Simulation summary

HSE06 on r2SCAN geometries gives an O atom (bonded to 4 In; 3.81 Å from the defect) at an O vacancy (charge 0; the missing O was bonded to 2 In and 2 Zn; nearest metals Zn at 1.6 Å, Zn at 1.8 Å, In at 1.9 Å, In at 2.8 Å and Zn at 2.9 Å) in amorphous ternary oxide containing indium and zinc in a mole ratio of 1 to 3 (remark: such values missed their lab check; a learned potential made the glass) a nuclear quadrupole coupling constant C_Q of ¹⁷O of 3.79 MHz.
rev-vdW-DF2 gives the dissociation of adsorbed H2 into 2 H adatoms on Ru(0001) with C2H5 preadsorbed at 3.9 nm⁻² (in-plane cell area 1.02 nm²) a H–H separation in the transition state of the bond undergoing scission of 1.09 Å, an imaginary frequency of the transition state (magnitude, rigid slab) of 582 cm-1, a transition-state net Bader charge of the adsorbate of -0.14 e and a zero-point vibrational energy correction to the forward reaction barrier of -0.06 eV.
r2SCAN ΔSCF on r2SCAN+rVV10 geometries gives a Cl atom (in C2H5Cl3Ta; bonded to Ta; accepting an H bond from O; one of 3 alike) of the adsorbed product of the step O-TaCl4* + BEt3 → O-TaEtCl3* + BEt2Cl (earlier: TaCl5 binds at O-H and loses Cl as HCl) on α-cristobalite SiO2(101) with 4.9 single silanols per nm² (coverage 0.61 per nm²) (remark: not checked against measurements; the product may have lower forms) a core-level shift (CLS) of Cl 2p3/2 with respect to the mean over the distinct Cl atoms bound to Ta in the free TaCl5 molecule of -1.03 eV, an initial-state part of the Cl 2p3/2 shift (relative to Cl bonded to Ta in gaseous TaCl5, the mean over its unlike such atoms) of -0.44 eV and a final-state (screening) part of the Cl 2p3/2 shift (relative to Cl bonded to Ta in gaseous TaCl5, the mean over its unlike such atoms) of -0.59 eV.
HSE06 ΔSCF on r2SCAN+rVV10 geometries predicts that a C atom (bonded to H, O and 2 C; one of 3 alike) of gaseous triisopropoxooxovanadium (VO(OiPr)3) (single molecule in vacuum) (remark: its lab check passed, but lacked some of these elements) has a C 1s BE (vs. E_vac, one-point calibration to experiment) of 292.03 eV and a C 1s chemical shift referenced to the carbon atom bonded to 4 H in the free CH4 molecule of 1.19 eV.
optB88-vdW//rev-vdW-DF2 gives CH3NH2* on Al-terminated θ-CuAl2(001) (remark: the same calculation in rev-vdW-DF2 missed its lab check on binding energies) an adsorption free energy in the harmonic approximation at 200 °C and 10 Pa of 0.11 eV, an adsorption free energy in the harmonic approximation at 300 °C and 10 Pa of 0.35 eV and an adsorption free energy in the harmonic approximation at 400 °C and 10 Pa of 0.59 eV.
transition-state theory on ωB97M-V//PBE0-D3(BJ) gives the gas-phase reaction RuF3 + H2 → RuHF2 + HF (remark: not checked against measurements; oxidative addition wasn't searched) a lg(k′/s⁻¹) at 200 °C and 100 Pa coreactant partial pressure, pseudo-first-order of -1.0, a lg(k′/s⁻¹) at 300 °C and 100 Pa coreactant partial pressure, pseudo-first-order of -0.1 and a lg(k′/s⁻¹) at 400 °C and 100 Pa coreactant partial pressure, pseudo-first-order of 0.5.
rev-vdW-DF2 predicts that the elementary step Mo(HCl)(NH)Cl3* → Mo(NH)Cl3* + HCl* on the Mo/N termination of β-Mo2N(001) (remark: this method missed its lab check; only an estimate, as no saddle converged) has a forward barrier Ea,fwd, referenced to the adsorbed reactant of 0.39 eV.
r2SCAN+rVV10 predicts that the band of the bend of OH bonded to two Ga (mixed with the bend of OH bonded to Ga; the 5th highest in wavenumber of 6 such; 5 modes per cell) on hydroxylated β-Ga2O3(010), with 5.8 terminal OH and 5.8 bridging OH per nm² (1.4 nm² cell) (remark: noisy force constants) has a band composition (share of the assigned motion) of 67 %.
r2SCAN gives an O atom (bonded to 1 In, 1 Ga and 2 Zn; 3.26 Å from the defect) at interstitial H (charge +1; as a hydroxyl; nearest metals Zn at 2.3 Å, Zn at 2.4 Å, In at 2.6 Å, Zn at 2.7 Å and Ga at 2.9 Å) in underdense amorphous InGaZnO4 of density 4.75 g/cm³ (remark: such values missed their lab check; a learned potential made the glass) a nuclear quadrupole coupling constant C_Q of ¹⁷O of 3.28 MHz and a quadrupole asymmetry parameter η of 0.55.
HSE06 on r2SCAN+rVV10 geometries predicts that layered hexagonal (held flat) Al0.75Sc0.25N with Y on 2.08% of the cation sites (stress-free, one quasi-random Al35Sc12YN48 cell) (remark: this method missed its lab check) has a calculated E_gap (counting any defect levels) of 3.01 eV.
r2SCAN gives fluorine at the oxygen position in monoclinic zirconium oxide in P21/c (charge +1, at a 3-fold site of O, C1 symmetry, atom: the defect's F, with 3 Zr and 2 O as neighbours) a largest principal self-force constant with all other atoms frozen of 14.5 eV/Å², a middle eigenvalue of the on-site force-constant matrix with all other atoms held fixed of 8.15 eV/Å² and an on-site force constant along the softest direction (all other atoms fixed) of 2.69 eV/Å².
r2SCAN predicts that diffusion of interstitial lithium in pentatitanium trisilicide (Ti5Si3) in P63/mcm has a magnetic moment of Li in the lowest-energy state of 0.0 μ_B, a relaxation volume in the lowest-energy state of 11.4 Å^3, a shortest Li–Ti interatomic distance in the most stable configuration of 2.38 Å and a shortest Li–Si interatomic distance in the most stable configuration of 3.03 Å.
r2SCAN with HSE06 band edges gives Ge on Pb's site in tetragonal PbTiO3 in P4mm (remark: a charge may not be stable; such peaks were too low in GaN) a luminescence band maximum for radiative capture of an electron by the defect with charge +1 of 0.84 eV.
PBEsol ΔSCF on r2SCAN+rVV10 geometries predicts that a surface Ru atom (bonded to H, 6 Al and 4 Ru; level with the adsorbate-free surface's top heavy atom) beside intact adsorbed AlEt3 on bare RuAl (110) substrate (areal coverage of 1.00 per square nanometer) (remark: its lab check passed, but had no case like this) has an EB(Ru 3d5/2) − EB(substrate Ru 3d5/2) of -0.02 eV.
HSE06 predicts that iron at an interstitial site in beta-silicon nitride (charge +2, spin 2, about Ci symmetry, nucleus: Si with 4 N at 1.70 to 1.77 Å, 2.83 Å from the atom with the most spin, mean of 2 alike, the lower in isotropic coupling's size of 2 such) (remark: the isotropic part lacks core polarization) has a ²⁹Si isotropic hf coupling (Axx + Ayy + Azz)/3 of 0.18 MHz and a ²⁹Si dipolar hyperfine coupling T (A∥ = a_iso + 2T) of -0.64 MHz.
r2SCAN+rVV10 predicts that wurtzite AlN with In on 16.7% of the cation sites ((0001) film at -2% biaxial strain, one quasi-random Al40In8N48 cell) (remark: the same calculation in HSE06 missed its lab check) has a calculated E_gap (counting any defect levels) of 3.48 eV.
scalar-relativistic LDA gives an isolated pair of neutral H and Zn atoms (lowest electronic state found, head-on collision, by centre-of-mass energy) (remark: not checked against measurements) a distance of closest approach at 1 eV of 1.128 Å, a distance of closest approach at 3 eV of 1.021 Å, a distance of closest approach at 10 eV of 0.838 Å, a distance of closest approach at 30 eV of 0.634 Å, a distance of closest approach at 100 eV of 0.4283 Å and a distance of closest approach at 300 eV of 0.2843 Å.
PW6B95-D3(BJ)//ωB97X-D3(BJ) (ωB97X-V for some structures) gives the pre-reaction complex of the gas-phase ligand exchange MoOF4 + Al(CH3)2Cl → MoOClF3 + Al(CH3)2F (spin-zero state) (remark: not checked against measurements) an enthalpy at 298 K with respect to the infinitely separated reactants of -60.8 kJ mol⁻¹.
rev-vdW-DF2 predicts that N2H4 on NH/Ir(111) at a precoverage of 3.9 NH/nm² (in-plane cell area 1.03 nm²) (remark: the layer has a lower arrangement that the search missed; the search may have missed a lower arrangement of the layer) has a net Bader charge of the adsorbate of 0.19 e, a ΔΦ_ads of -0.32 eV and an upper end of the adsorbate's harmonic vibrational spectrum of 3377 cm-1.
ωB97X-D3(BJ) predicts that the pre-reactive complex in the gas-phase reaction of MoOF4 with Si(NH2)(OSiH3)3 to form MoO(NHSi(OSiH3)3)F3 and HF (singlet; second reactant: a molecular model of an amino group on oxide; surface modeled: silicon oxynitride) has an entropy minus the summed entropies of the isolated reactants, all at 1 bar and 298 K of -188.3 J/(mol K) and a total Hirshfeld charge of the reactant 1 fragment of -0.08 e.
PBE0-D3(BJ)/SMD//B3LYP-D4 with 12 explicit outer waters gives the aqueous equilibrium [VCl(H2O)5]²⁺ ⇌ [VCl(OH)(H2O)4]⁺ + H⁺ (remark: the same calculation in ωB97M-V/SMD missed its lab check; the method's mean absolute error on like measurements is 2.2 log units) a pKa (25 °C) of 0.1.
ωB97M-V/C-PCM//B3LYP-D4 predicts that F⁻ attack on GeH3-OH with Ge–O bond breaking in aqueous medium (3 added explicit waters, c(etchant) = 1 mol/L, along the associative path) (remark: this method missed its lab check) has a Gibbs energy change ΔG for forming the prereaction complex from the separated reactants at 25 °C of 26.1 kJ mol⁻¹, a G_rel of the intermediate (adduct, 25 °C, separated reactants as reference) of 33.6 kJ mol⁻¹ and a relative free energy of the product complex (PC) at 25 °C, with the sum of the isolated reactants set to zero of 33.9 kJ mol⁻¹.
RPBE//rev-vdW-DF2 predicts that the reaction OH* → H* + O* on Co/Si-terminated CoSi(100) precovered with 15.4 Si per nm² (in-plane cell area 1.17 nm²) (remark: not checked against measurements; the surface itself rearranges; the layer rearranges into a higher form than its reference, and a lower one may exist) has a ΔrE for separately adsorbed species of -0.47 eV.
transition-state theory on PBE0-D3(BJ) gives the gas-phase reaction InH3 + H2O → InH2(OH) + H2 (remark: not checked against measurements; the barrier from the reactants' complex may be much higher) a lg(k′/s⁻¹) at 200 °C and 100 Pa coreactant partial pressure, pseudo-first-order of -1.3, a lg(k′/s⁻¹) at 300 °C and 100 Pa coreactant partial pressure, pseudo-first-order of -0.4 and a lg(k′/s⁻¹) at 400 °C and 100 Pa coreactant partial pressure, pseudo-first-order of 0.3.